Computed values

compound; case; theory; remark; net growth per cycle (GPC) of Ni at 300 °C [atoms/nm²]; net growth per cycle (GPC) of Ni at 400 °C [atoms/nm²]
thermal atomic layer deposition of Ni on Ni(111) using Ni(CO)4, CH3CH2I and H2, pulsed in that order; doses: 10 Pa for 2 s then 100 Pa for 10 s then 100 Pa for 10 s, with 5 s purges; a mean-field microkinetic model on r²SCAN+rVV10//rev-vdW-DF2 (worse than guessing on published processes); "this model missed its lab check; the model has no sink for the precursor's carbon, so any that stays limits growth; unlimited, CVD-like growth from an endless supply of gas"; 64000; 160000